DFT results

- Ba₂Bi₂O₇ (space group No. 12): r²SCAN electron effective mass m* 0.62 m_e
- MoO₃-II (space group No. 11), +3% shear, axes [100] and [010]: r²SCAN (remark: doubtful) electron effective mass m* 1.08 m_e
- urea (CH4N2O) (space group P-421m): LDA electron effective mass m* 0.79 m_e
- Rb₃TcO₄ (space group No. 121): WC electron effective mass m* 1.46 m_e
- SrCa2WN4 (space group Pmn21): vdW-DF2 electron effective mass m* 1.01 m_e
- MgCN2 (space group R-3m), -0.5% biaxial strain in the (11-20) plane: mBJ (remark: doubtful) electron effective mass m* 1.00 m_e
- C₂₂Cl₁₄ (space group No. 12): r2SCAN+rVV10 electron effective mass m* 1.23 m_e
- CsKTeSe (space group No. 156), ε_[112̄0] = +2.4%, uniaxial: SCAN electron effective mass m* 0.36 m_e
- Cd₅OTe₄ (space group No. 119), ε_[001] = -1.2%, uniaxial: PBEsol electron effective mass m* 0.05 m_e
- Cd₂InSbO₆ (space group No. 146), ε_[0001] = +0.75%, uniaxial: HSE06 electron effective mass m* 0.21 m_e
- AuCoS₂ (space group No. 194): r²SCAN electron effective mass m* 0.53 m_e
- SrBa₂Te₃ (space group No. 164), in the unit cell of SrPb₂Te₃: LDA electron effective mass m* 0.30 m_e
- BrI (space group No. 63), biaxially strained by -1% in the (001) plane: HSE06+D3 electron effective mass m* 0.73 m_e
- LaHfNO₂ (space group No. 51): LAK electron effective mass m* 0.57 m_e
- AlGaNb₂O₈ (space group No. 8), ε_[001] = -0.5%, uniaxial: PBEsol (remark: doubtful) electron effective mass m* 1.42 m_e
- AgGaTeS (space group No. 24): PBEsol electron effective mass m* 0.08 m_e